* SiO2 (amorphous, free surface OH: 1.4 nm⁻²), etch step (*O)3Si(OH) + H2O(g) + H2O(g) → (*O)2Si(OH)2 + *OH + H2O(g) (H2O breaking the Si-O back bond, with a second H2O as the proton's relay), scission of the 1.66 Å bond at the Si with starting Si-O bonds of 1.62, 1.64, 1.64 and 1.66 Å, in-plane cell area 1.45 nm²: transition-state theory on rev-vdW-DF2//r²SCAN+rVV10 (remark: r2SCAN+rVV10 missed its lab check on barriers; a higher saddle may lie on the way; one patch of a glass that a learned potential made; one site of one small amorphous model; the barrier may be largely the molecule's release from another site; the surface is metastable, as it has a lower form) log base 10 of the per-second reaction rate constant of the adsorbed species at 25 °C -12.0, log base 10 of the per-second reaction rate constant of the adsorbed species at 250 °C -1.2, log base 10 of the per-second reaction rate constant of the adsorbed species at 600 °C 4.6